Computed values

cadmium indium sulfide (CdIn$_{2}$S$_{4}$) (Fd$\bar{3}$m) was studied in G₀W₀@r²SCAN (with r²SCAN's spin-orbit coupling added), where its computed least direct gap by G0W0 with spin-orbit coupling equals 2.54 eV and its computed excess of the least direct gap over the band gap by G0W0 with spin-orbit coupling equals 0.13 eV.

Within G₀W₀@r²SCAN (with r²SCAN's spin-orbit coupling added), lead tellurite (PbTeO$_{3}$) (P2$_{1}$/m) is found to have a computed least direct gap by G0W0 with spin-orbit coupling of 3.93 eV and a computed excess of the least direct gap over the band gap by G0W0 with spin-orbit coupling of 0.31 eV.

RbMgPSe$_{4}$ (I222) was studied in G₀W₀@r²SCAN (with r²SCAN's spin-orbit coupling added), where its computed least direct gap by G0W0 with spin-orbit coupling equals 3.74 eV and its computed excess of the least direct gap over the band gap by G0W0 with spin-orbit coupling equals 0.00 eV.

Within G₀W₀@r²SCAN (with r²SCAN's spin-orbit coupling added), TlBiMo$_{2}$O$_{8}$ (I222) is found to have a computed least direct gap by G0W0 with spin-orbit coupling of 3.86 eV and a computed excess of the least direct gap over the band gap by G0W0 with spin-orbit coupling of 0.00 eV.